Simulation summary

* Fe2Al3(001) surface (space group I4/mmm, tetragonal), top layer Al, then Fe: DFT-r2SCAN surface formation energy 1.2 J/m²
* Ba3ZrS5(110) surface (space group I4/mcm, tetragonal), top layer half a layer of Ba2S2, then BaS2: r2SCAN+rVV10 surface formation energy 0.7 J/m²
* Sr2Ir(111) surface (space group Fm-3m, cubic), top layer Sr, then Ir: DFT-r2SCAN surface formation energy 0.5 J/m²
* TbIrGe2 (space group Immm), (103) surface, ending in TbGe2 over 2 Ge: DFT-r2SCAN surface formation energy 1.2 J/m²
* Sc4Pt3Zn (space group R-3m), (11-20) surface, ending in Sc4Pt3Zn over Sc4Pt3Zn: DFT-r2SCAN surface formation energy 1.3 J/m²
* BaMg3Ge2(010) surface (space group C2/m, monoclinic), top layer BaMg3Ge2, then BaMg3Ge2: DFT-r2SCAN surface formation energy 0.9 J/m²
* NiCuSb2(10-10) surface (space group P-3m1, trigonal), top layer Sb, then NiCu: DFT-r2SCAN surface formation energy 0.7 J/m²
* Ba3Zn2As4(001) surface (space group C2/m, monoclinic), top layer Ba, then As: r2SCAN+rVV10 surface formation energy 0.8 J/m²
* NbO2 (space group C2/m), (20-1) surface, ending in NbO over O: DFT-r2SCAN surface formation energy 1.3 J/m²
* Cs3NiF7(100) surface (space group P4/mbm, tetragonal), top layer Cs, then F: r2SCAN+U surface formation energy 0.2 J/m²
* La2Cu2In(100) surface (space group P4/mbm, tetragonal), top layer half a layer of In, then Cu: DFT-r2SCAN surface formation energy 1.2 J/m²
* Ba2EuReO6(110) surface (space group Fm-3m, cubic), top layer 2 O, then Ba2EuReO2: DFT-r2SCAN surface formation energy 1.0 J/m²
* tetragonal perovskite SrTaO2N(101) surface, top layer half a layer of SrN, then O: DFT-r2SCAN surface formation energy 1.6 J/m²
* Ca2Ir5B4 (space group Fmmm), (001) surface, ending in half a plane of Ir over Ca: DFT-r2SCAN surface formation energy 2.5 J/m²
* ordered MgTe0.5Se0.5(110) surface (space group I-42d, tetragonal), top layer Mg, then TeSe: r2SCAN+rVV10 surface formation energy 0.5 J/m²
* Ba5Ag2(110) surface (space group C2/c, monoclinic), top layer Ba, then BaAg: DFT-r2SCAN surface formation energy 0.4 J/m²